Calculated properties

thermally driven ALD of TiSi$_2$ on the silicon-terminated (021) plane of its C49 polymorph (cell edges b > c > a), dosing TiF$_4$ and then SiH$_2$Cl$_2$ (doses: 10 Pa for 2 s then 100 Pa for 10 s, with 5 s purges) was studied in a mean-field microkinetic model on rev-vdW-DF2 (worse than guessing on published processes) (remark: this model missed its lab check; some by-products' volatility is assumed; saturation is unsure, as dense layers rebuild the surface; no growth of TiSi2; that may be false, as this functional puts deposition too far uphill; the amount may depend on the film's assumed reach), where its net number of Si atoms deposited per unit area per cycle at 400 °C equals 0.086 atoms/nm² and its net number of Ti atoms deposited per unit area per cycle at 400 °C equals 0.043 atoms/nm².